Task: estimate the DFT-PBEsol result for tetragonal perovskite SRO (I4/mcm).
Answer: frequency of the lowest Γ-point optical mode (negative values denote imaginary frequencies) -69.60 cm⁻¹

Task: estimate the RS-DDH result for Sr2PtSe (P4/mmm).
Answer: calculated direct band gap 1.837 eV

Task: estimate the PET-OMAD-S (machine-learned potential) result for In3Ga3As2Bi4 (Pmm2).
Answer: bulk modulus B0 43 GPa

Task: estimate the DFT-PBEsol result for AgVF6 (C2/m) (-1% uniaxial strain along [010]).
Answer: longest F–X distance (X = first-shell neighbor) 1.794 angstrom and average lateral strain 0.477 %

Task: estimate the HSE12+SOC result for Mg2BiN (R-3m).
Answer: calculated VBM–CBM gap 0.0 eV

Task: estimate the evGW@r2SCAN result for RbAsTe2 (R3m).
Answer: calculated VBM–CBM gap 1.4 eV

Task: estimate the DFT-PBEsol result for LaRh (P21/m).
Answer: average volume per atom 23 Å³/atom

Task: estimate the MACE-MPA-0 (machine-learned potential) result for Pb4CGe3 (P-4m2) (biaxially strained by +3% in the (001) plane).
Answer: average volume per atom 29 Å³/atom